Calculated properties

1. the gas-phase dissociative ionization e⁻ + TiCl3(hfac) → TiCl2(hfac)⁺ + Cl + 2 e⁻, hfac: hexafluoroacetylacetonato: B2GP-PLYP-D3(BJ)//ωB97X-D3(BJ) (remark: not checked against measurements) thermochemical threshold at 0 K 10.88 eV
2. gas-phase ion-pair formation e⁻ + SiEt(NMe2) → SiEt⁻ + NMe2⁺ (rearranged) + e⁻: PBE0-D3(BJ)//ωB97X-D3(BJ) (remark: not checked against measurements) thermochemical threshold at 0 K 8.77 eV
3. gas-phase dissociative electron attachment e⁻ + VO(OEt)3 → V(OEt)3⁻ + O: ωB97M-V//ωB97X-D3(BJ) (remark: not checked against measurements) thermochemical threshold at 0 K 4.94 eV
4. gas-phase ion-pair formation e⁻ + MoO2H(iPr-amd) → MoO2(iPr-amd)⁺ + H⁻ + e⁻, iPr-amd: N,N'-diisopropylacetamidinato: ωB97M-V//ωB97X-D3(BJ) (remark: not checked against measurements) thermochemical threshold at 0 K 8.80 eV
5. dissociative electron capture by gaseous Ta(NH2)5 to form the Ta(NH2)4⁻ anion and neutral NH2: CCSD(T)//ωB97X-D3(BJ) (remark: not checked against measurements) thermochemical threshold at 0 K 3.63 eV
6. dissociative electron capture by gaseous La(NCO)3 to form the La(NCO)2⁻ anion and neutral NCO: PBE0-D3(BJ)//ωB97X-D3(BJ) (remark: not checked against measurements) thermochemical threshold at 0 K 3.92 eV
7. gas-phase dissociative ionization e⁻ + AlCl(NMe2)2 → AlCl(NMe2) + NMe2⁺ (rearranged) + 2 e⁻: CCSD(T)//ωB97X-D3(BJ) (remark: not checked against measurements) thermochemical threshold at 0 K 9.70 eV
8. gas-phase ion-pair formation e⁻ + S(OH)(OtBu) → S(OH)⁻ + OtBu⁺ (rearranged) + e⁻: ωB97M-V//ωB97X-D3(BJ) (remark: not checked against measurements) thermochemical threshold at 0 K 7.08 eV
9. gas-phase dissociative ionization Pt(OH)(Me-amd) + e⁻ → Pt(OH)⁺ + Me-amd + 2 e⁻, Me-amd: N,N'-dimethylacetamidinato: B2GP-PLYP-D3(BJ)//ωB97X-D3(BJ) (remark: not checked against measurements) thermochemical threshold at 0 K 13.41 eV
10. gas-phase ion-pair formation e⁻ + BMe2(dmp) → BMe(dmp)⁺ + CH3⁻ + e⁻, dmp: 3-dimethylaminopropyl: PBE0-D3(BJ)//ωB97X-D3(BJ) (remark: not checked against measurements) thermochemical threshold at 0 K 8.12 eV
11. gas-phase dissociative electron attachment e⁻ + ScCp2(SH) → ScCp2 + SH⁻: r2SCAN-D4//ωB97X-D3(BJ) (remark: not checked against measurements) thermochemical threshold at 0 K 1.63 eV
12. gas-phase dissociative ionization e⁻ + MoCpBr2 → MoBr2⁺ + Cp + 2 e⁻: CCSD(T)//ωB97X-D3(BJ) (remark: not checked against measurements) thermochemical threshold at 0 K 12.45 eV
13. the gas-phase dissociative ionization e⁻ + SbH(iPr)2 → SbH(iPr) + iPr⁺ + 2 e⁻: r2SCAN-D4//ωB97X-D3(BJ) (remark: not checked against measurements) thermochemical threshold at 0 K 9.34 eV
14. gas-phase dissociative electron attachment e⁻ + RhCp(vtms)(CO) → Rh(vtms)(CO)⁻ + Cp, vtms: vinyltrimethylsilane: B2GP-PLYP-D3(BJ)//ωB97X-D3(BJ) (remark: not checked against measurements) thermochemical threshold at 0 K 1.69 eV
15. gas-phase dissociative ionization e⁻ + SiH(NMe2)2 → SiH(NMe2) + NMe2⁺ (rearranged) + 2 e⁻: B2GP-PLYP-D3(BJ)//ωB97X-D3(BJ) (remark: not checked against measurements) thermochemical threshold at 0 K 7.96 eV
16. gas-phase dissociative electron attachment e⁻ + MoCl(NCMe)2 → Mo(NCMe)2⁻ + Cl, NCMe: acetonitrile: ωB97M-V//ωB97X-D3(BJ) (remark: not checked against measurements) thermochemical threshold at 0 K 3.39 eV
17. ligand-cation channel of electron-impact ionization of Pt(OH)(acac) vapor, giving rearranged acac⁺, neutral Pt(OH) and 2 e⁻, acac: acetylacetonato: PBE0-D3(BJ)//ωB97X-D3(BJ) (remark: not checked against measurements) thermochemical threshold at 0 K 11.83 eV
18. gas-phase dissociative electron attachment e⁻ + Y(iPr)Cl2 → Y(iPr)Cl + Cl⁻: PBE0-D3(BJ)//ωB97X-D3(BJ) (remark: not checked against measurements) thermochemical threshold at 0 K 1.78 eV
19. gas-phase dissociative electron attachment e⁻ + LaCl3(PMe3) → LaCl2(PMe3) + Cl⁻: ωB97M-V//ωB97X-D3(BJ) (remark: not checked against measurements) thermochemical threshold at 0 K 2.11 eV
20. gas-phase dissociative ionization e⁻ + V(O)Et3 → V(O)Et2 + C2H5⁺ + 2 e⁻: PBE0-D3(BJ)//ωB97X-D3(BJ) (remark: not checked against measurements) thermochemical threshold at 0 K 10.10 eV
21. gas-phase dissociative ionization e⁻ + ScH(iPr)2 → ScH(iPr) + iPr⁺ + 2 e⁻: CCSD(T)//ωB97X-D3(BJ) (remark: not checked against measurements) thermochemical threshold at 0 K 10.26 eV
22. OAc⁻ formation from Sc(OAc)3 by gas-phase DEA with loss of neutral Sc(OAc)2: PBE0-D3(BJ)//ωB97X-D3(BJ) (remark: not checked against measurements) thermochemical threshold at 0 K 2.50 eV
23. the gas-phase dissociative electron attachment e⁻ + Mn(OH)(acac) → Mn(acac) + OH⁻, acac: acetylacetonato: B2GP-PLYP-D3(BJ)//ωB97X-D3(BJ) (remark: not checked against measurements) thermochemical threshold at 0 K 2.62 eV
24. gas-phase dissociative ionization e⁻ + ZnMe2(SMe2) → ZnMe2 + Me2S⁺ + 2 e⁻: CCSD(T)//ωB97X-D3(BJ) (remark: not checked against measurements) thermochemical threshold at 0 K 8.91 eV
25. gas-phase ion-pair formation e⁻ + W(NtBu)2(NMe2)2 → W(NtBu)2(NMe2)⁻ + NMe2⁺ (rearranged) + e⁻: B2GP-PLYP-D3(BJ)//ωB97X-D3(BJ) (remark: not checked against measurements) thermochemical threshold at 0 K 8.46 eV
26. gas-phase dissociative ionization e⁻ + GaCl3(OMe2) → GaCl2(OMe2) + Cl⁺ + 2 e⁻: CCSD(T)//ωB97X-D3(BJ) (remark: not checked against measurements) thermochemical threshold at 0 K 17.39 eV
27. gas-phase ion-pair formation e⁻ + ZrCp(NMe2) → Zr(NMe2)⁺ (rearranged) + Cp⁻ + e⁻: CCSD(T)//ωB97X-D3(BJ) (remark: not checked against measurements) thermochemical threshold at 0 K 8.47 eV
28. the gas-phase dissociative electron attachment e⁻ + AlMe(NMe2)2 → AlMe(NMe2)⁻ + NMe2: CCSD(T)//ωB97X-D3(BJ) (remark: not checked against measurements) thermochemical threshold at 0 K 2.91 eV
29. gas-phase dissociative electron attachment e⁻ + TeCl(OtBu) → Te(OtBu) + Cl⁻: PBE0-D3(BJ)//ωB97X-D3(BJ) (remark: not checked against measurements) thermochemical threshold at 0 K -0.75 eV
30. the gas-phase dissociative ionization e⁻ + Co(EtCp)F → Co(EtCp)⁺ + F + 2 e⁻: PBE0-D3(BJ)//ωB97X-D3(BJ) (remark: not checked against measurements) thermochemical threshold at 0 K 11.75 eV
31. gas-phase dissociative ionization e⁻ + ZrCl3(hfac) → ZrCl2(hfac) + Cl⁺ + 2 e⁻, hfac: hexafluoroacetylacetonato: r2SCAN-D4//ωB97X-D3(BJ) (remark: not checked against measurements) thermochemical threshold at 0 K 16.61 eV
32. gas-phase ion-pair formation e⁻ + Sb(NEtMe)2(OH) → Sb(NEtMe)2⁺ + OH⁻ + e⁻: ωB97M-V//ωB97X-D3(BJ) (remark: not checked against measurements) thermochemical threshold at 0 K 7.91 eV